DFT results

Ag₄Mg₄Ba (space group I4/m, #87) was studied in r2SCAN meta-GGA, where its Ba 5d projected DOS at the Fermi level (states/eV per Ba atom) equals 0.84 and its Ag 4d projected DOS at the Fermi level (states/eV per Ag atom) equals 0.026.
Within r2SCAN meta-GGA, Au₆Sr₂Si (space group Fm3̄m, #225) is found to have a dip position in the reflection spectrum of 650 nm and a R at the reflectance dip of 47 %.
Within r2SCAN+rVV10, C₂₀H₂₄Cl₄N₂O₄Pd (space group P1̄, #2) is found to have an energy separation ΔE to the next valence band of 0.01 eV.
Bi₂CoZr₆ (space group P6̄2m, #189) was studied in r2SCAN meta-GGA, where its unscreened Drude plasma frequency ħω_p equals 3.08 eV, its minimum principal-axis bare plasma energy ħω_p,min equals 1.72 eV, its lowest plasmon excitation energy equals 17.01 eV, its solar-weighted absorptance of an optically thick sample equals 46 %, its luminous transmittance T_lum for a 10 nm thin film equals 25 % and its spectral width of the indefinite-permittivity range equals 0.00 eV.
Cu₃In₂P₄O₁₆ (space group P2₁/c, #14) was studied in r2SCAN meta-GGA, where its first-order pressure coefficient of the electronic gap equals -11.8 meV/GPa, its computed bandgap volume deformation potential αV equals 1.09 eV, its computed aV (lowest direct gap) equals 1.29 eV, its logarithmic derivative of the magnetic moment with respect to volume equals -0.03 and its B equals 92.1 GPa.
Cs₅Br₄Cl (space group I4/mmm, #139) was studied in r2SCAN+rVV10 shifted to the HSE06 gap, where its E_onset (direct absorption, α = 1/μm) equals 5.64 eV, its computed absorption edge offset above Eg equals 0.06 eV, its E_onset (direct absorption, α = 10/μm) equals 6.16 eV, its optical absorption coefficient for vertical transitions at a wavelength of 589 nm equals 0.00 per μm and its photovoltaic efficiency limit of a 0.5 μm film from direct optical transitions equals 0.0 %.
ZnPdNb (space group Cmcm, #63) was studied in r2SCAN meta-GGA, where its DOS at EF equals 0.45 per eV per atom.
Rh2Ir2Pt (space group P-3m1) was studied in r2SCAN meta-GGA, where its unscreened Drude plasma frequency ħω_p equals 7.57 eV, its minimum principal-axis bare plasma energy ħω_p,min equals 6.60 eV, its plasmonic quality factor −ε1/ε2 at 633 nm equals 0.73, its solar-weighted absorptance of an optically thick sample equals 20 %, its luminous transmittance T_lum for a 10 nm thin film equals 11 % and its spectral width of the indefinite-permittivity range equals 0.00 eV.
Within r2SCAN meta-GGA, GaInPt₆Ba₂ (space group R3̄m, #166) is found to have a dip position in the reflection spectrum of 580 nm and a R at the reflectance dip of 48 %.
BaAl₂H₈ (barium tetrahydroaluminate) (space group R3̄m, #166) was studied in HSE06 hybrid DFT, where its computed Eg (direct) equals 5.17 eV and its computed E_gap with SO coupling equals 4.84 eV.
Nb13Au3 (space group Amm2) was studied in r2SCAN meta-GGA, where its Nb 4d projected DOS at the Fermi level (states/eV per Nb atom) equals 0.75 and its Au 5d projected DOS at the Fermi level (states/eV per Au atom) equals 0.14.
Rh₃Mg₂Sb₂ (space group R3m, #160) was studied in r2SCAN meta-GGA, where its 4d-projected electron count per Rh site in the occupied bands equals 8.7, its occupied Rh 4d band center relative to the Fermi level equals -2.82 eV, its 5s-projected electron count per Sb site in the occupied bands equals 1.6, its occupied Sb 5s band center relative to the Fermi level equals -10.65 eV, its 5p-projected electron count per Sb site in the occupied bands equals 3.7 and its occupied Sb 5p band center relative to the Fermi level equals -4.41 eV.
Within r2SCAN meta-GGA, Al₉Zn₂Y₃ (space group Immm, #71) is found to have a CIELAB lightness of 83, a CIELAB a* (+ red, − green) of 0.00, a CIELAB yellow-blue coordinate b* of 0.00 and a CIELAB chroma of 1.
Within r2SCAN shifted to the HSE06 gap, argyrodite Cu₇PSe₆ (space group P2₁3, #198) is found to have a n(0) of 3.16, a high-frequency dielectric constant of 10.0, a n at 589 nm of 3.66, an E_onset (direct absorption, α = 1/μm) of 1.55 eV, a computed absorption edge offset above Eg of 0.61 eV and an E_onset (direct absorption, α = 10/μm) of 2.26 eV.
TaMnCu₆Se₈ (space group F4̄3m, #216) was studied in HSE06 hybrid DFT, where its computed E_gap with SO coupling equals 0.53 eV.
In₂Ca₅As₆ (space group Pbam, #55) was studied in r2SCAN+rVV10, where its E_above_hull equals 0.0 meV atom⁻¹, its atomisation energy per atom equals 3.79 eV atom⁻¹ and its density equals 4.49 g/cm^3.
Th₂CeSr₃P₆ (space group C2/m, #12) was studied in r2SCAN+rVV10, where its formation energy from the elements equals -1.58 eV atom⁻¹.
Within r2SCAN meta-GGA, Zn₂Rh₃Co (space group P4/mmm, #123) is found to have an average Bader charge of Co of 0.50 e, an average Bader charge of Rh of -0.46 e and an average Bader charge of Zn of 0.44 e.
SnIn₂Mg₂ (space group C2/c, #15) was studied in r2SCAN meta-GGA, where its average atomic basin volume of magnesium from Bader analysis equals 7.6 Å3, its average atomic basin volume of indium from Bader analysis equals 35.0 Å3 and its average atomic basin volume of tin from Bader analysis equals 41.9 Å3.
Within r2SCAN with spin–orbit coupling, ScLiK₂P₂ (space group Ibam, #72) is found to have a valence-band spin splitting of 0.00 meV, a valence-band spin-splitting strength αv of 0.00 eV Å, a spin splitting of the conduction band of 0.00 meV and a spin-splitting parameter α of the conduction band of 0.00 eV Å.
Ga₆CuCo₅ (space group P2/m, #10) was studied in r2SCAN meta-GGA, where its Co 3d projected DOS at the Fermi level (states/eV per Co atom) equals 0.49, its Cu 3d projected DOS at the Fermi level (states/eV per Cu atom) equals 0.11, its Ga 4s projected DOS at the Fermi level (states/eV per Ga atom) equals 0.019 and its Ga 4p projected DOS at the Fermi level (states/eV per Ga atom) equals 0.13.
Fe₂NdSi₂ (space group I4/mmm, #139) was studied in r2SCAN meta-GGA, where its plasma frequency ωp equals 3.88 eV, its RMS Fermi velocity equals 5.95 ×10⁵ m/s, its product of resistivity and mean free path equals 21.7 ×10⁻¹⁶ Ω m², its lowest plasma frequency ωp equals 3.51 eV, its highest plasma frequency ωp in any direction equals 4.54 eV and its product of resistivity and electron mean free path along the most favourable axis equals 18.1 ×10⁻¹⁶ Ω m².
Within r2SCAN meta-GGA, Sr2IrAgAl4 (space group Amm2) is found to have a closest Ir–Al contact distance of 2.51 angstrom, a closest Ag–Al contact distance of 2.65 angstrom, a closest Sr–Ir contact distance of 3.08 angstrom and a closest Sr–Ag contact distance of 3.15 angstrom.
Pd₃CuAg₄O₈ (space group C2/m, #12) was studied in r2SCAN+U, where its closest Pd–O contact distance equals 1.98 angstrom, its closest Ag–O contact distance equals 1.99 angstrom and its closest Cu–O contact distance equals 2.01 angstrom.
Within r2SCAN meta-GGA, Pt₃Ti₅O (space group P6₃/mcm, #193) is found to have an average atomic basin volume of titanium from Bader analysis of 9.5 Å3, an average atomic basin volume of platinum from Bader analysis of 24.0 Å3 and an average atomic basin volume of oxygen from Bader analysis of 10.1 Å3.
MoTi₄C₅ (space group R3̄m, #166) was studied in r2SCAN meta-GGA, where its dip position in the reflection spectrum equals 670 nm and its R at the reflectance dip equals 41 %.
Within r2SCAN+U+rVV10, MnNa₂KCl₆ (space group P1, #1) is found to have a saturation magnetisation μ_0M_s of 0.18 T.
Within HSE06 hybrid DFT, Sr3PbNiO6 (space group R-3c) is found to have a computed band-gap energy of 2.18 eV.
Within r2SCAN+U, Na2CeNpBr8 (space group P-1) is found to have a saturation magnetisation μ_0M_s of 0.14 T.
Within r2SCAN meta-GGA, Au₅Ag₄Pt₂ (space group C2/m, #12) is found to have an unscreened Drude plasma frequency ħω_p of 6.25 eV, a minimum principal-axis bare plasma energy ħω_p,min of 5.59 eV, a plasmonic quality factor −ε1/ε2 at 633 nm of 0.86, a solar-weighted absorptance of an optically thick sample of 28 %, a luminous transmittance T_lum for a 10 nm thin film of 33 % and a spectral width of the indefinite-permittivity range of 0.00 eV.
TaV2Rh (space group Ama2) was studied in r2SCAN meta-GGA, where its 5d-projected electron count per Ta site in the occupied bands equals 4.1, its occupied Ta 5d band center relative to the Fermi level equals -2.54 eV, its 3d-projected electron count per V site in the occupied bands equals 3.9, its occupied V 3d band center relative to the Fermi level equals -1.77 eV, its 4d-projected electron count per Rh site in the occupied bands equals 8.1 and its occupied Rh 4d band center relative to the Fermi level equals -3.64 eV.
CdK₂I₂F₂ (space group I4/mmm, #139) was studied in r2SCAN+rVV10 shifted to the HSE06 gap, where its E_onset (direct absorption, α = 1/μm) equals 3.87 eV, its computed absorption edge offset above Eg equals 0.13 eV, its E_onset (direct absorption, α = 10/μm) equals 4.79 eV, its optical absorption coefficient for vertical transitions at a wavelength of 589 nm equals 0.00 per μm and its photovoltaic efficiency limit of a 0.5 μm film from direct optical transitions equals 0.2 %.